First-principles data

| compound | symmetry | system | theory | remark | E_abs for electron photoemission to the conduction band from q = -2 (vertical) [eV] |
|---|---|---|---|---|---|
| monoclinic hafnium oxide | P21/c | Ti at an interstitial site (Ti_i), net magnetization 1 μB (q = -1), 0 μB (q = -2) | HSE06 | such energies were too low in their lab check | 0.90 |